Calculated properties

* GaAl5P2As4 in P3m1, No. 156, neutral Al antisite on the P site (next to 4 Al), 48 atoms/cell: PBEsol+D3 (remark: doubtful) net spin moment of the cell 0.122 μB, largest spin moment on one atom 0.012 μB
* Ta2MoCo8Ni intermetallic in P3m1, No. 156, neutral Mo antisite on the Ta site (next to 10 Co, 3 Ni and 3 Ta), 36-atom supercell, referenced to the pure elements: PET-OMat-S (machine-learned potential) formation energy 0.9 eV
* AlB6N7 in C2, No. 5, Si incorporated on the B sublattice (site 3 of 3), 1 out of 24: optB88-vdW (remark: doubtful: it includes the strain energy of another functional's geometry) substitution energy 4.0 eV
* α-PbO2-type SnO2, Ir incorporated on the Sn sublattice, 1 out of 8: DD-RSH-CAM computed gap between filled and empty levels 3.402 eV, net spin moment of the cell 1 μB, largest spin moment on one atom 0.656 μB
* tantalum phosphide (TaP) in I4_1md, No. 109, neutral native Ta interstitial, Ta-rich environment, 36 atoms per supercell: r²SCAN-L (remark: doubtful: it includes the strain energy of another functional's geometry) formation energy 7.2 eV
* ordered In0.125Al0.875N in Cm, No. 8, neutral native N interstitial, 32 atoms/cell: r2SCAN meta-GGA net spin moment of the cell 1 μB, largest spin moment on one atom 0.399 μB
* ordered W0.625Mo0.375 in Pmm2, No. 25: optB88-vdW density of states within about 0.4 eV of the Fermi level 0.561 states/eV per atom
* B2 NiAl in Pm-3m, No. 221, Co incorporated on the Al sublattice, 1 out of 16: r2SCAN meta-GGA lattice constant a 2.860 Å, mean distance from the doped site to its 8 nearest neighbours 2.475 Å, change in volume per atom -0.365 %
* Cu2ZnSnSe3Te in Cm, No. 8: r2SCAN meta-GGA lattice constant a 8.232 Å, lattice constant b 8.172 Å, lattice constant c 7.110 Å
* Hf2FeIr2CuGa2 in P-4m2, No. 115: DFT-LDA density of states within about 0.4 eV of the Fermi level 0.502 states/eV per atom, spin polarisation near the Fermi level 17.92 %, largest spin moment on one atom 0.464 μB
* Nb2WSi2 in P4/mbm: r2SCAN meta-GGA lattice constant a 6.582 Å, lattice constant c 3.526 Å, density 9.258 g/cm³, mean distance to the nearest neighbour 2.511 Å, mean distance from Si to its 9 nearest neighbours 2.594 Å
* TaNb6Mo2 intermetallic in C2/m, No. 12, (100) face, slab thickness = 9.7 Å: HSE06 hybrid DFT work function 3.7 eV
* ordered Cr2In0.5Al0.5C in P-6m2, No. 187: MACE-MPA-0 (machine-learned potential) bulk modulus 158 GPa
* SbVS4 in C2/m, No. 12, 2D sheet, 1L: HSE03 largest spin moment on one atom 1.763 μB
* ordered Ga0.8Al0.2As in Imm2, No. 44, (100) face, slab thickness = 4.0 Å: r2SCAN meta-GGA ionization energy 5.6 eV
* Ba5Zn4Ga intermetallic in P4/mmm, No. 123, (101) face, slab thickness = 11.7 Å: GGA-PBEsol surface energy 0.7 J/m²
* yttrium niobium iridium antimonide (YNbIr2Sb2) in Pmn2_1, No. 31, (110) face, slab thickness = 8.0 Å: r2SCAN meta-GGA computed band gap 0.1 eV
* cubic YSn3, (111) face, slab thickness = 8.0 Å: r2SCAN meta-GGA surface energy 0.4 J/m²
* Ga2Al intermetallic in P4/mmm, No. 123: GGA-PBEsol computed band gap 0.0 eV
* lead tin mercury sulfide (Pb2Sn2HgS5) in Cm, No. 8: PET-OMAD-S (machine-learned potential) bulk modulus 38 GPa
* L12 NbRh3: PET-OMat-S (machine-learned potential) formation energy -0.5 eV per atom
* LuPdAl intermetallic in P-62m, No. 189, (10-10) face, slab thickness = 6.2 Å: GGA-PBEsol (remark: doubtful) density of states within about 0.2 eV of the Fermi level 0.914 states/eV per atom
* Sc2InAlC in P4/mmm: BEEF-vdW formation energy -0.5 eV per atom
* ordered PbS0.75Se0.25 in Fmm2, No. 42, neutral S antisite on the Pb site (next to 5 S and 1 Se), 32 atoms/cell: DFT-LDA (remark: doubtful: the moment doesn't fit the electron count, so bands are partly filled on this k-mesh) computed widest gap near the Fermi level 0.205 eV, computed gap between filled and empty levels 0.000 eV